{"formula": "MoCo3SiGe3", "sg": "P1", "xc": "r2SCAN", "electronic density of states near the Fermi level (within about 0.4 eV) [states/eV per atom]": 0.770, "mixing enthalpy with respect to R3 MoCo₃Si₄ and R3 MoCo₃Ge₄ [meV atom⁻¹]": 35.36}
{"formula": "Al2 Nb2 Ti3", "sg": "No. 166", "xc": "AM05", "calculated electronic band gap [eV]": 0.0}
{"formula": "O6 Ta2 V1", "sg": "No. 162", "case": "neutral O vacancy defect (Va_O), 27-site supercell", "xc": "M05", "calculated widest gap in the density of states around EF [eV]": 2.319, "calculated ε(lowest unoccupied) − ε(highest occupied) [eV]": 2.319, "net spin magnetic moment per cell [Bohr magnetons]": 9, "largest local spin magnetic moment μ_spin [Bohr magnetons]": 2.586}
{"formula": "Ge1 Si1 (010)", "sg": "No. 58", "case": "H-passivated thin film, t = 11.8 Å", "experiment": "Si0.5Ge0.5 (alloy, amorphous): optical gap 1.45 eV (film, hydrogenated a-Si,Ge:H, about 50 at.% Ge, glow discharge, Tauc plot)", "xc": "HSE06", "calculated electronic band gap [eV]": 1.7}
{"formula": "Fe1 N1 Zr3 (110)", "sg": "No. 63", "case": "12.5-Å-thick slab", "xc": "r2SCAN+rVV10", "E_surf [J/m^2]": 2.3}
{"formula": "Co1 Cu2 (001)", "sg": "No. 10", "case": "12.3-Å-thick slab", "xc": "HSE06", "total magnetic moment per atom [Bohr magnetons per atom]": 0.7}
{"formula": "Cd1 Pb1 Rb2", "sg": "No. 63", "xc": "HSE06", "volume per atom [Å^3/atom]": 44}
{"formula": "Ge3 Pt4 Si1 Y2", "sg": "No. 115", "case": "neutral interstitial Ar (Arᵢ), 30-site supercell", "xc": "HSE06", "electronic density of states near the Fermi level (within about 0.4 eV) [states/eV per atom]": 0.270}
{"formula": "Ge2 Se3 Sn2 Te1", "sg": "No. 6", "case": "Se-site I (I_Se) (site 4 of 6), 1 out of 12", "xc": "PET-OMat-S (machine-learned potential)", "remark": "doubtful: it includes the strain energy of another functional's geometry", "substitutional energy [eV]": 0.4}
{"formula": "Au2 Cu3", "sg": "No. 166", "xc": "PET-MAD-S 1.6 (machine-learned potential)", "shear modulus (VRH average) [GPa]": 34.04, "Young's modulus (Voigt–Reuss–Hill average) [GPa]": 93.18, "C11 [GPa]": 170.8, "C12 [GPa]": 95.74, "C13 [GPa]": 79.75, "C33 [GPa]": 212.6}
{"formula": "O4 Sb1 V1", "sg": "No. 36", "xc": "PBEsol", "volume per atom [Å^3/atom]": 12}
{"formula": "Mg7In2", "sg": "P-31m", "case": "(11-20) surface, 11.0 Å film", "xc": "MS0", "remark": "doubtful", "electronic density of states near the Fermi level (within about 0.2 eV) [states/eV per atom]": 0.440}
{"formula": "La8 Zn1", "case": "(110)-oriented slab, ~8 Å thick ({100} of the parent cubic lattice), outermost La replaced by Sm", "xc": "PBEsol", "total magnetic moment per atom [Bohr magnetons per atom]": 4.3}
{"formula": "Mn4 Nb1 Ti3", "sg": "No. 47", "case": "Ti-site Ta (Ta_Ti) (14-fold site), 1 out of 12", "xc": "optB88-vdW", "electronic density of states near the Fermi level (within about 0.4 eV) [states/eV per atom]": 0.967}
{"formula": "Al3 Ni1 Sc3 Si2 (10-10)", "sg": "No. 189", "case": "11.3-Å-thick slab", "xc": "LDA", "electronic density of states near the Fermi level (within about 0.2 eV) [states/eV per atom]": 0.370}
{"formula": "Al1 N1 Ta1 Ti1 (11-20)", "sg": "No. 187", "case": "6.0-Å-thick slab", "xc": "HSE06", "remark": "doubtful: it includes the strain energy of another functional's geometry", "E_surf [J/m^2]": 2.4}
{"formula": "IrPdCo2Si2", "sg": "P4mm", "xc": "r2SCAN+rVV10", "total magnetic moment per atom [Bohr magnetons per atom]": 0.4}
{"formula": "Cu2 Ni1 Sn4 (001)", "sg": "No. 12", "case": "15.4-Å-thick slab", "xc": "HSE12", "remark": "doubtful: it includes the strain energy of another functional's geometry", "E_surf [J/m^2]": 0.7}
{"formula": "Hf1 Se8 Ta1 Zr2", "sg": "No. 10", "case": "neutral Zr vacancy defect (Vac_Zr) (site 2 of 2), 24-site supercell, all Δμ = 0 relative to the elemental phases", "xc": "rVV10", "formation energy E_f [eV]": 6.2}
{"formula": "HgZn4S5", "sg": "I-4", "case": "neutral Hg-on-S antisite (next to 4 Zn), 30-atom cell", "xc": "DD-PBE0", "calculated widest gap in the density of states around EF [eV]": 2.417}
{"formula": "Ca8PN4", "sg": "F-43m", "case": "(001) surface, 10.5 Å film", "xc": "optPBE-vdW", "electronic density of states near the Fermi level (within about 0.2 eV) [states/eV per atom]": 0.207}
{"formula": "Ge1 La2 Ni4 P3", "sg": "No. 115", "xc": "r2SCAN", "electronic density of states near the Fermi level (within about 0.4 eV) [states/eV per atom]": 0.523}
{"formula": "Al4 Cu2 Nb2 W1", "sg": "No. 8", "xc": "r2SCAN", "crystal density [g/cm3]": 7.461, "mean nearest-neighbour distance [Å]": 2.521, "lattice constant a [Å]": 9.423, "length of lattice vector b [Å]": 4.210, "unit-cell edge length c [Å]": 7.930, "conventional unit cell angle β [degrees]": 121.2}
{"formula": "As3 Ga1 In7 P5", "sg": "No. 156", "case": "neutral P vacancy defect (Vac_P) (site 3 of 5), 48-site supercell", "xc": "HSE06", "remark": "doubtful", "net spin magnetic moment per cell [Bohr magnetons]": 1}